Calculated properties

Within LAK ΔSCF on r2SCAN geometries, an O atom (neighbours Ga at 1.85 Å (which has 4 O), Ga at 1.92 Å (5 O), Ga at 2.09 Å (5 O); 3.06 Å from the defect) at an O vacancy holding one H (charge +1; as H on metal; the missing O was bonded to 1 In, 1 Ga and 1 Zn; nearest metals Ga at 1.9 Å, In at 2.2 Å, Zn at 2.2 Å, Ga at 3.4 Å and Ga at 3.6 Å) in amorphous In-Ga-Zn oxide (In:Ga:Zn = 1:4:1) (remark: not checked against measurements; a learned potential made the glass; without the cell's charged background, about 0.2 eV higher per unit of positive charge) is found to have a ΔBE(O 1s) relative to the O mean in the defect-free film of 0.28 eV.
Within HSE06 ΔSCF on r2SCAN+rVV10 geometries, an O atom (in C7H12NOZr; bonded to H and Zr; accepting 2 H bonds from O) of the adsorbed product of the step O-Zr(C5H5)(NMe2)2* + H2O → O-Zr(C5H5)(NMe2)(OH)* + HNMe2 (earlier: ZrCp(NMe2)3 binds at O-H and loses NMe2 as HNMe2) on (0001)-oriented hexagonal La₂O₃ with a hydroxylated surface carrying 10.0 OH sites per nm² (coverage 0.83 per nm²) (remark: not checked against measurements; one of several forms of this termination; the surface is metastable, as it has a lower form; the product may have lower forms; a little less sure, as it converged slowly) is found to have an O 1s binding energy shift relative to O bonded to 2 H in gas-phase H₂O of -5.40 eV.
Within PBEsol ΔSCF on r2SCAN geometries, interstitial lithium neighboring zinc at the gallium position in beta-gallium(III) oxide (charge 0, on the Ga site with 6 O at 1.94 to 2.07 Å, atom: O with 2 Ga at 1.81 Å and 1 Zn at 1.91 Å, 1.9 Å from the defect) (remark: such values missed their lab check) is found to have a ΔE_B(O 1s) relative to the same site in the perfect lattice of -0.36 eV and an O 1s core-level binding energy shift relative to the average over O sites in the perfect crystal of -0.26 eV.
Within HSE06 ΔSCF on r2SCAN geometries, interstitial hydrogen neighboring a vacant oxygen site in wurtzite beryllium oxide in P6₃mc, No. 186 (charge -3, atom: O with 3 Be at 1.52 to 1.57 Å, 2.1 Å from the defect) (remark: such values missed their lab check) is found to have an O 1s XPS chemical shift relative to the defect-free host of -3.39 eV.
An O atom (in C2H7GaNO; bonded to H and Ga; accepting an H bond from O) of the adsorbed product of the step O-Ga(NMe2)2* + H2O → O-Ga(NMe2)(OH)* + HNMe2 (earlier: Ga(NMe2)3 monomer binds at O-H and loses NMe2 as HNMe2) on amorphous InGaZnO₄ with 6.9 OH groups/nm² (coverage 0.86 per nm²) was studied in PBEsol ΔSCF on r2SCAN+rVV10 geometries (remark: not checked against measurements; one small patch, and a learned potential made the glass; the surface is metastable, as it has a lower form; the product may have lower forms), where its O 1s binding energy shift relative to O bonded to 2 H in gas-phase H₂O equals -3.10 eV.
Within r2SCAN ΔSCF on HSE06 geometries, an O atom (bonded to 2 Si at 1.62 Å with an angle of 127°; 2.2 Å from the defect's centre; 5.3 Å into the amorphous SiO2 from the interface) at a Si dangling bond (backed by three O) with added Cl (charge 0; 4.6 Å into the amorphous SiO2 from the interface) in a stack of Si(110) with an overlayer of SiO₂ (remark: atoms' shifts narrowly missed their lab check; one small model of the interface) is found to have an O 1s core-level shift (CLS) referenced to the same atom in the defect-free cell of 0.19 eV.
An O atom (neighbours In at 2.10 Å (which has 5 O), In at 2.15 Å (5 O), In at 2.18 Å (4 O); 2.34 Å from the defect) at an O vacancy with one H 3.6 Å away (charge -1; as H on metal; the missing O was bonded to 2 In, 1 Ga and 1 Zn; the metals nearest to the vacant site are Zn at 1.8 Å, In at 1.8 Å, Zn at 2.5 Å, In at 2.7 Å and In at 3.5 Å) in amorphous In-Ga-Zn oxide (In:Ga:Zn = 4:1:1) was studied in HSE06 ΔSCF on r2SCAN geometries (remark: not checked against measurements; a learned potential made the glass; it may ionize in a larger cell; metals trap two of the electrons, and in HSE06 such forms are almost never as stable as charge +1; without the cell's charged background, about 0.2 eV higher per unit of positive charge), where its ΔBE(O 1s) relative to the O mean in the defect-free film equals -1.02 eV.
Within HSE06 ΔSCF on r2SCAN geometries, an O atom (neighbours Zn at 1.88 Å (which has 4 O), Zn at 2.04 Å (4 O), In at 2.24 Å (6 O), In at 2.30 Å (5 O); 2.37 Å from the defect) at interstitial H (charge -1; as H on metal; nearest metals Zn at 1.6 Å, In at 1.8 Å, Zn at 2.4 Å, Zn at 2.9 Å and Zn at 3.1 Å) in a-In-Zn-O (cation ratio In:Zn = 1:2) (remark: not checked against measurements; a learned potential made the glass; usually not the lowest form at this charge; without the cell's charged background, about 0.2 eV higher per unit of positive charge) is found to have a ΔBE(O 1s) relative to the O mean in the defect-free film of -0.46 eV.
Within PBEsol ΔSCF on r2SCAN+rVV10 geometries, an O atom (bonded to O, and to Ga of the surface) of intact adsorbed O3 on bare GaN(10-10) (coverage 1.01 per nm²) (remark: not checked against measurements; at best metastable, as a reacted form is lower; less sure, as electrons probably drifted into a level that the hole pulls down) is found to have an O 1s binding energy shift relative to O bonded to O in gas-phase O₃ of -5.05 eV.
Within PBEsol ΔSCF on HSE06 geometries, an O atom (bonded to 1 Si at 1.56 Å and 1 Al at 1.73 Å with an angle of 163°; 3.3 Å from the defect's centre; 2.7 Å into the amorphous Al2SiO5 from the interface at the Ga face (0001) of GaN) at a Ga dangling bond (backed by three N) with added F (charge 0; 0.2 Å into the GaN from the interface at the Ga face (0001) of GaN) in a stack of Al₂SiO₅ film on the GaN(0001) substrate (remark: atoms' shifts narrowly missed their lab check; one small model of the interface) is found to have an O 1s chemical shift from the average binding energy in the bulk-like region of the amorphous Al₂SiO₅ in the absence of the defect of -0.75 eV, a ΔE_init(O 1s) relative to the mean binding energy inside defect-free a-Al₂SiO₅ of -0.78 eV and a final-state relaxation component of the oxygen 1s photoemission shift from the average line inside the amorphous Al₂SiO₅ before the defect is introduced of 0.03 eV.
Within r2SCAN ΔSCF, an O atom (neighbours Zn at 1.91 Å (which has 4 O), Zn at 2.00 Å (4 O), Zn at 2.01 Å (4 O), In at 2.13 Å (4 O); 2.89 Å from the defect) at an O vacancy (charge 0; the missing O was bonded to 1 In and 2 Zn; nearest metals Zn at 1.4 Å, Zn at 1.7 Å, In at 1.9 Å, Zn at 3.4 Å and Zn at 3.5 Å) in a-In-Zn-O (cation ratio In:Zn = 1:1) (remark: not checked against measurements; a learned potential made the glass) is found to have a ΔBE(O 1s) relative to the O mean in the defect-free film of 0.09 eV.
Within LAK ΔSCF on r2SCAN geometries, an O atom (neighbours Zn at 1.96 Å (which has 4 O), Zn at 2.02 Å (3 O), Zn at 2.09 Å (4 O), In at 2.23 Å (6 O); 2.58 Å from the defect) at interstitial H (charge -1; as H on metal; nearest metals Zn at 1.6 Å, Zn at 1.7 Å, Zn at 2.7 Å, In at 2.9 Å and Zn at 3.2 Å) in a-In-Zn-O (cation ratio In:Zn = 1:3) (remark: not checked against measurements; a learned potential made the glass; usually not the lowest form at this charge; includes a lasting rearrangement of the glass; without the cell's charged background, about 0.2 eV higher per unit of positive charge) is found to have a ΔBE(O 1s) relative to the O mean in the defect-free film of -0.34 eV.